When a Zn atom (bonded to 4 O at 1.86 to 2.03 Å) in amorphous In-Zn oxide (In:Zn = 1:5) (defect-free, quenched sample 2) is calculated with HSE06 on r²SCAN geometries (remark: such values missed their lab check; a learned potential made the glass; the sign means little, as η is near 1), the nuclear quadrupole coupling constant C_Q of ⁶⁷Zn is -19.6 MHz.
We ran HSE06 on r²SCAN geometries on a Zn atom (bonded to 4 O; 3.96 Å from the defect) at an O vacancy holding one H (charge -1; as H on metal; the missing O was bonded to 1 In, 1 Ga and 1 Zn; nearest metals Zn at 1.8 Å, In at 1.8 Å, In at 2.8 Å, In at 2.9 Å and Ga at 3.1 Å) in amorphous phase of In-Ga-Zn-O with 4:2:3 cation stoichiometry (remark: such values missed their lab check; a learned potential made the glass; metals trap two of the electrons, and in HSE06 such forms are almost never as stable as charge +1) and found that its nuclear quadrupole coupling constant C_Q of ⁶⁷Zn is 16.1 MHz.